According to PBEsol, Co5Cu [P2/m] (+3% biaxial strain in the (010) plane, other dimensions held) has a net magnetic moment of 1.37 μB/atom.
At the PBEsol level, Co7Al2 [P-3m1] shows a net magnetic moment of 1.07 μB/atom.
According to LDA, intermetallic MnPd [P4/mmm, no. 123] (+3% biaxial strain in the (001) plane, other dimensions held) (remark: not the ground state) has a net magnetic moment of 2.14 μB/atom.
At the r2SCAN level, intermetallic MnPd$_{2}$Co [I4/mmm, no. 139] shows a net magnetic moment of 1.62 μB/atom.
According to HISS, the calcium cobalt fluoride CaCoF$_{6}$ [R-3m, no. 166] (remark: doubtful: the run may have ended in a false, metastable or unconverged electronic or spin state) has a net magnetic moment of 0.38 μB/atom.
According to mBEEF, intermetallic Co$_{8}$Al [I4/mmm, no. 139] (spins alternating (001) planes) has a net magnetic moment of 0.00 μB/atom.
According to BEEF-vdW, intermetallic Mn$_{3}$Pd$_{4}$In [I4/mmm, no. 139] (at 2 GPa) (remark: not the ground state; doubtful: it relaxed to a cell whose proportions differ from the given one's by over 8%) has a net magnetic moment of 1.66 μB/atom.
According to r2SCAN, intermetallic CoPd$_{2}$ [Pnma, no. 62] has a net magnetic moment of 0.94 μB/atom.
According to BEEF-vdW, CaCu5-type LaNi5 [P6/mmm] has a net magnetic moment of 0.23 μB/atom.
At the WC level, intermetallic TiAg [Pm-3m, no. 221] shows a net magnetic moment of 0.49 μB/atom.
At the r2SCAN level, intermetallic Fe$_{3}$CoPtNi [P4mm, no. 99] shows a net magnetic moment of 1.96 μB/atom.
At the PBEsol level, BeMn2Se2Te [P3m1] (remark: not the ground state) shows a net magnetic moment of 1.66 μB/atom.